{"compound": "Ni3In", "space_group": "Pm-3m, #221", "system": "gold substituting for nickel (AuNi), 1 out of 24", "method": "SevenNet-0 (machine-learned potential)", "substitution energy E_sub [eV]": 0.1}
{"compound": "Sc5SnBi4", "space_group": "I4/m, #87", "system": "lead substituting for bismuth (PbBi), 1 out of 12", "method": "r2SCAN+SOC", "remark": "doubtful: it includes the strain energy of another functional's geometry", "substitution energy E_sub [eV]": 0.9}
{"compound": "CaAu6Zn6", "space_group": "C2/m, #12", "system": "silver substituting for zinc (AgZn) (site 2 of 2), 1 out of 12", "method": "DFT (PBEsol)", "substitution energy E_sub [eV]": 0.4}
{"compound": "Ti10Ga3As3", "space_group": "P-62m, #189", "system": "niobium substituting for titanium (NbTi) (next to 2 As, 3 Ga and 10 Ti), 1 out of 20", "method": "SevenNet-l3i5 (machine-learned potential)", "substitution energy E_sub [eV]": 0.3}